Calculations on monoclinic RbTlPdF3Br in Pm, monoclinic (-2% biaxial strain in the (001) plane) with PBEsol yield an energy relative to the unstrained cell of 2.512 meV/atom and a mean in-plane stress, positive in tension of -0.925 GPa.
Calculations on hexagonal ZnMoN2 in P6_3/mmc, hexagonal (-0.75% biaxial strain in the (10-10) plane) with TM yield an energy relative to the unstrained cell of 1.985 meV/atom and a mean in-plane stress, positive in tension of -4.182 GPa.
Calculations on rhombohedral Al4PAs3 in R3m, rhombohedral (+1% biaxial strain in the (0001) plane) with PBEsol yield an energy relative to the unstrained cell of 2.191 meV/atom and a mean in-plane stress, positive in tension of 1.601 GPa.
Calculations on rhombohedral InAlN2 in R3m, rhombohedral (+1.5% biaxial strain in the (10-10) plane) with r2SCAN yield an energy relative to the unstrained cell of 5.785 meV/atom and a mean in-plane stress, positive in tension of 4.827 GPa.
Calculations on tetragonal TiGeO4 in I-4m2, tetragonal (+2% biaxial strain in the (001) plane) with PET-OMAD-S (machine-learned potential) yield an energy relative to the unstrained cell of 7.425 meV/atom and a mean in-plane stress, positive in tension of 5.280 GPa.
Calculations on cubic AlN in F-43m, cubic (+1.5% uniaxial strain along [111], other dimensions held) with PET-OMat-S (machine-learned potential) yield an energy relative to the unstrained cell of 3.099 meV/atom and a uniaxial stress, positive in tension of 6.201 GPa.
Calculations on trigonal MgHgZnSe3 in P3m1, trigonal (-3% biaxial strain in the (11-20) plane, other dimensions held) with PBEsol yield an energy relative to the unstrained cell of 18.27 meV/atom and a mean in-plane stress, positive in tension of -3.995 GPa.
Calculations on HfSn2PtS8 in C2/m (-3% biaxial strain in the (100) plane) with PBEsol yield an energy relative to the unstrained cell of 9.564 meV/atom and a mean in-plane stress, positive in tension of -2.491 GPa.
Calculations on orthorhombic H2HgNCl in Pmma, orthorhombic (+1% uniaxial strain along [010]) with rVV10 yield an energy relative to the unstrained cell of 0.097 meV/atom and a uniaxial stress, positive in tension of 0.211 GPa.
Calculations on 2H-SiC (+1.6% uniaxial strain along [1-100], other dimensions held) with SCAN yield an energy relative to the unstrained cell of 4.263 meV/atom and a uniaxial stress, positive in tension of 8.288 GPa.
With PBEsol, we obtain for orthorhombic Ba2PbF6 in Immm, orthorhombic (-0.8% biaxial strain in the (010) plane) an energy relative to the unstrained cell of 0.757 meV/atom and a mean in-plane stress, positive in tension of -0.822 GPa.
Calculations on trigonal GaAlAsSb in P3m1, trigonal (-3.6% biaxial strain in the (0001) plane, other dimensions held) with r2SCAN+D4 yield an energy relative to the unstrained cell of 37.18 meV/atom and a mean in-plane stress, positive in tension of -7.024 GPa.